the gas-phase reaction Pt(C5Me5)Me3 → Pt(C5Me5)Me2 + Me / a collision-limit estimate on PBE0-D3(BJ) (remark: not checked against measurements) / log₁₀ of the upper-bound high-pressure-limit rate coefficient in s⁻¹ at 200 °C: -4.2 / log₁₀ of the upper-bound high-pressure-limit rate coefficient in s⁻¹ at 300 °C: -0.2 / log₁₀ of the upper-bound high-pressure-limit rate coefficient in s⁻¹ at 400 °C: 2.6
gas-phase reaction Al(vinyl)Cl2 → AlCl2 + vinyl / a collision-limit estimate on PBE0-D3(BJ) (remark: not checked against measurements) / log₁₀ of the upper-bound high-pressure-limit rate coefficient in s⁻¹ at 200 °C: -21.6 / log₁₀ of the upper-bound high-pressure-limit rate coefficient in s⁻¹ at 300 °C: -14.5 / log₁₀ of the upper-bound high-pressure-limit rate coefficient in s⁻¹ at 400 °C: -9.6
gas-phase reaction Co(tfac)2 → Co(tfac) + tfac, tfac: trifluoroacetylacetonato / a collision-limit estimate on ωB97M-V//PBE0-D3(BJ) (remark: not checked against measurements) / log₁₀ of the upper-bound high-pressure-limit rate coefficient in s⁻¹ at 200 °C: -28.4 / log₁₀ of the upper-bound high-pressure-limit rate coefficient in s⁻¹ at 300 °C: -19.8 / log₁₀ of the upper-bound high-pressure-limit rate coefficient in s⁻¹ at 400 °C: -13.8
gas-phase reaction MnCp(CO)2(NMe3) → MnCp(CO)(NMe3) + CO / a collision-limit estimate on ωB97M(2)//PBE0-D3(BJ) (remark: not checked against measurements; far from the other functionals; a ground state's spin is unsure) / log₁₀ of the upper-bound high-pressure-limit rate coefficient in s⁻¹ at 200 °C: -8.9 / log₁₀ of the upper-bound high-pressure-limit rate coefficient in s⁻¹ at 300 °C: -3.9 / log₁₀ of the upper-bound high-pressure-limit rate coefficient in s⁻¹ at 400 °C: -0.4
the gas-phase reaction BiBr → Bi + Br / a collision-limit estimate on ωB97M(2)//PBE0-D3(BJ) (remark: not checked against measurements; spin-orbit coupling is treated only roughly) / log₁₀ of the upper-bound high-pressure-limit rate coefficient in s⁻¹ at 200 °C: -12.6 / log₁₀ of the upper-bound high-pressure-limit rate coefficient in s⁻¹ at 300 °C: -7.9 / log₁₀ of the upper-bound high-pressure-limit rate coefficient in s⁻¹ at 400 °C: -4.5
the gas-phase reaction Pd(EtCp)2 → Pd(EtCp) + EtCp / a collision-limit estimate on ωB97M-V//PBE0-D3(BJ) (remark: not checked against measurements; a ground state's spin is unsure) / log₁₀ of the upper-bound high-pressure-limit rate coefficient in s⁻¹ at 200 °C: -5.4 / log₁₀ of the upper-bound high-pressure-limit rate coefficient in s⁻¹ at 300 °C: -0.9 / log₁₀ of the upper-bound high-pressure-limit rate coefficient in s⁻¹ at 400 °C: 2.2
gas-phase reaction Si(NMe2)2(OH)2 → Si(NMe2)(OH)2 + NMe2 / a collision-limit estimate on PBE0-D3(BJ) (remark: not checked against measurements) / log₁₀ of the upper-bound high-pressure-limit rate coefficient in s⁻¹ at 200 °C: -23.6 / log₁₀ of the upper-bound high-pressure-limit rate coefficient in s⁻¹ at 300 °C: -16.0 / log₁₀ of the upper-bound high-pressure-limit rate coefficient in s⁻¹ at 400 °C: -10.7
gas-phase reaction MgCp2 → MgCp + Cp / a collision-limit estimate on ωB97M-V//PBE0-D3(BJ) (remark: not checked against measurements) / log₁₀ of the upper-bound high-pressure-limit rate coefficient in s⁻¹ at 200 °C: -18.6 / log₁₀ of the upper-bound high-pressure-limit rate coefficient in s⁻¹ at 300 °C: -11.9 / log₁₀ of the upper-bound high-pressure-limit rate coefficient in s⁻¹ at 400 °C: -7.2
gas-phase reaction GeMe3(OMe) → GeMe2(OMe) + Me / a collision-limit estimate on ωB97M-V//PBE0-D3(BJ) (remark: not checked against measurements) / log₁₀ of the upper-bound high-pressure-limit rate coefficient in s⁻¹ at 200 °C: -18.1 / log₁₀ of the upper-bound high-pressure-limit rate coefficient in s⁻¹ at 300 °C: -11.7 / log₁₀ of the upper-bound high-pressure-limit rate coefficient in s⁻¹ at 400 °C: -7.2
gas-phase reaction TiI → Ti + I / a collision-limit estimate on r2SCAN-D4//PBE0-D3(BJ) (remark: not checked against measurements; a ground state's spin is unsure) / log₁₀ of the upper-bound high-pressure-limit rate coefficient in s⁻¹ at 200 °C: -24.1 / log₁₀ of the upper-bound high-pressure-limit rate coefficient in s⁻¹ at 300 °C: -17.4 / log₁₀ of the upper-bound high-pressure-limit rate coefficient in s⁻¹ at 400 °C: -12.7
gas-phase reaction Cu(iPr-amd)2 → Cu(iPr-amd) + iPr-amd, iPr-amd: N,N'-diisopropylacetamidinato / a collision-limit estimate on r2SCAN-D4//PBE0-D3(BJ) (remark: not checked against measurements) / log₁₀ of the upper-bound high-pressure-limit rate coefficient in s⁻¹ at 200 °C: -10.2 / log₁₀ of the upper-bound high-pressure-limit rate coefficient in s⁻¹ at 300 °C: -4.7 / log₁₀ of the upper-bound high-pressure-limit rate coefficient in s⁻¹ at 400 °C: -0.8
gas-phase reaction Sn(acnac)2 → Sn(acnac) + acnac, acnac: 4-methylamino-3-penten-2-onato / a collision-limit estimate on r2SCAN-D4//PBE0-D3(BJ) (remark: not checked against measurements) / log₁₀ of the upper-bound high-pressure-limit rate coefficient in s⁻¹ at 200 °C: -12.3 / log₁₀ of the upper-bound high-pressure-limit rate coefficient in s⁻¹ at 300 °C: -6.4 / log₁₀ of the upper-bound high-pressure-limit rate coefficient in s⁻¹ at 400 °C: -2.3
the gas-phase reaction [MgEt2]2 → 2 MgEt2 / a collision-limit estimate on r2SCAN-D4//PBE0-D3(BJ) (remark: not checked against measurements) / log₁₀ of the upper-bound high-pressure-limit rate coefficient in s⁻¹ at 200 °C: 5.4 / log₁₀ of the upper-bound high-pressure-limit rate coefficient in s⁻¹ at 300 °C: 7.8 / log₁₀ of the upper-bound high-pressure-limit rate coefficient in s⁻¹ at 400 °C: 9.5
gas-phase reaction YI3 → YI2 + I / a collision-limit estimate on ωB97M(2)//PBE0-D3(BJ) (remark: not checked against measurements) / log₁₀ of the upper-bound high-pressure-limit rate coefficient in s⁻¹ at 200 °C: -23.8 / log₁₀ of the upper-bound high-pressure-limit rate coefficient in s⁻¹ at 300 °C: -16.7 / log₁₀ of the upper-bound high-pressure-limit rate coefficient in s⁻¹ at 400 °C: -11.6
the gas-phase reaction B(vinyl)Cl2 → BCl2 + vinyl / a collision-limit estimate on PBE0-D3(BJ) (remark: not checked against measurements) / log₁₀ of the upper-bound high-pressure-limit rate coefficient in s⁻¹ at 200 °C: -33.0 / log₁₀ of the upper-bound high-pressure-limit rate coefficient in s⁻¹ at 300 °C: -23.9 / log₁₀ of the upper-bound high-pressure-limit rate coefficient in s⁻¹ at 400 °C: -17.5
gas-phase reaction InMe2I → InMe2 + I / a collision-limit estimate on ωB97M(2)//PBE0-D3(BJ) (remark: not checked against measurements) / log₁₀ of the upper-bound high-pressure-limit rate coefficient in s⁻¹ at 200 °C: -17.7 / log₁₀ of the upper-bound high-pressure-limit rate coefficient in s⁻¹ at 300 °C: -11.7 / log₁₀ of the upper-bound high-pressure-limit rate coefficient in s⁻¹ at 400 °C: -7.5
gas-phase reaction Ba(allyl)2 → Ba(allyl) + allyl / a collision-limit estimate on ωB97M-V//PBE0-D3(BJ) (remark: not checked against measurements) / log₁₀ of the upper-bound high-pressure-limit rate coefficient in s⁻¹ at 200 °C: -8.7 / log₁₀ of the upper-bound high-pressure-limit rate coefficient in s⁻¹ at 300 °C: -3.9 / log₁₀ of the upper-bound high-pressure-limit rate coefficient in s⁻¹ at 400 °C: -0.6
gas-phase reaction Zn(NH2)(NMe2) → Zn(NH2) + NMe2 / a collision-limit estimate on ωB97M(2)//PBE0-D3(BJ) (remark: not checked against measurements) / log₁₀ of the upper-bound high-pressure-limit rate coefficient in s⁻¹ at 200 °C: -14.3 / log₁₀ of the upper-bound high-pressure-limit rate coefficient in s⁻¹ at 300 °C: -8.6 / log₁₀ of the upper-bound high-pressure-limit rate coefficient in s⁻¹ at 400 °C: -4.6
gas-phase reaction InH2(NEt2) → InH2 + NEt2 / a collision-limit estimate on r2SCAN-D4//PBE0-D3(BJ) (remark: not checked against measurements) / log₁₀ of the upper-bound high-pressure-limit rate coefficient in s⁻¹ at 200 °C: -7.8 / log₁₀ of the upper-bound high-pressure-limit rate coefficient in s⁻¹ at 300 °C: -3.2 / log₁₀ of the upper-bound high-pressure-limit rate coefficient in s⁻¹ at 400 °C: -0.1
the gas-phase reaction CuI2 → CuI + I / a collision-limit estimate on r2SCAN-D4//PBE0-D3(BJ) (remark: not checked against measurements; spin-orbit coupling is treated only roughly) / log₁₀ of the upper-bound high-pressure-limit rate coefficient in s⁻¹ at 200 °C: -8.3 / log₁₀ of the upper-bound high-pressure-limit rate coefficient in s⁻¹ at 300 °C: -4.1 / log₁₀ of the upper-bound high-pressure-limit rate coefficient in s⁻¹ at 400 °C: -1.0
the gas-phase reaction SiH3(Me-amd) → SiH2(Me-amd) + H, Me-amd: N,N'-dimethylacetamidinato / a collision-limit estimate on r2SCAN-D4//PBE0-D3(BJ) (remark: not checked against measurements) / log₁₀ of the upper-bound high-pressure-limit rate coefficient in s⁻¹ at 200 °C: -22.3 / log₁₀ of the upper-bound high-pressure-limit rate coefficient in s⁻¹ at 300 °C: -15.4 / log₁₀ of the upper-bound high-pressure-limit rate coefficient in s⁻¹ at 400 °C: -10.5
gas-phase reaction VCl3(NiPr2) → VCl3 + NiPr2 / a collision-limit estimate on ωB97M-V//PBE0-D3(BJ) (remark: not checked against measurements; unsure, as CCSD(T) disagrees) / log₁₀ of the upper-bound high-pressure-limit rate coefficient in s⁻¹ at 200 °C: -7.5 / log₁₀ of the upper-bound high-pressure-limit rate coefficient in s⁻¹ at 300 °C: -2.7 / log₁₀ of the upper-bound high-pressure-limit rate coefficient in s⁻¹ at 400 °C: 0.7
gas-phase reaction AlCl2(dmae) → AlCl2 + dmae, dmae: 2-dimethylaminoethoxo / a collision-limit estimate on CCSD(T)//PBE0-D3(BJ) (remark: not checked against measurements) / log₁₀ of the upper-bound high-pressure-limit rate coefficient in s⁻¹ at 200 °C: -46.8 / log₁₀ of the upper-bound high-pressure-limit rate coefficient in s⁻¹ at 300 °C: -35.0 / log₁₀ of the upper-bound high-pressure-limit rate coefficient in s⁻¹ at 400 °C: -26.7
gas-phase reaction AlCl2(hfac) → AlCl2 + hfac, hfac: hexafluoroacetylacetonato / a collision-limit estimate on ωB97M(2)//PBE0-D3(BJ) (remark: not checked against measurements) / log₁₀ of the upper-bound high-pressure-limit rate coefficient in s⁻¹ at 200 °C: -41.9 / log₁₀ of the upper-bound high-pressure-limit rate coefficient in s⁻¹ at 300 °C: -30.9 / log₁₀ of the upper-bound high-pressure-limit rate coefficient in s⁻¹ at 400 °C: -23.1